Computed values

Measurements on TbAs (Fm-3m) find a formation enthalpy of -75 kcal/mol (NaCl structure). We ran r2SCAN+rVV10 on NaCl-type terbium arsenide and found that its ΔEf is -1.8 eV per atom. We ran PBE on W3BP2 [Amm2] and found that its ΔEf is -0.3 eV per atom. When C3 La2 N12 Na2 [C2/m] is calculated with r2SCAN, the ΔEf is -0.6 eV per atom. When Sr1 Te4 Tl2 [Cccm] is calculated with r2SCAN, the ΔEf is -0.7 eV per atom. When H5 I3 N1 P1 [P-1] is calculated with r2SCAN+D4, the ΔEf is -0.3 eV per atom. We ran r2SCAN+rVV10 on Al1 O6 P1 Sn2 [P-31c] and found that its ΔEf is -2.2 eV per atom. We ran r2SCAN+U on Li3 Mn3 Na2 O8 [P2/m] and found that its ΔEf is -2.0 eV per atom. We ran PBE+U on F4 Li2 Mn1 [C2/m] and found that its ΔEf is -3.1 eV per atom. When Rb2PdCr9S16 [P-1] is calculated with r2SCAN, the ΔEf is -1.1 eV per atom. We ran r2SCAN on CaRh2P2 [I4/mmm] and found that its ΔEf is -1.1 eV per atom. When Ca4 Ga1 Ge1 [P4/mmm] is calculated with r2SCAN, the ΔEf is -0.5 eV per atom. As measured, OsO2 (P42/mnm) has a formation enthalpy of -70.4 kcal/mol (298 K). When osmium dioxide [I4/m] is calculated with r2SCAN, the ΔEf is -0.9 eV per atom.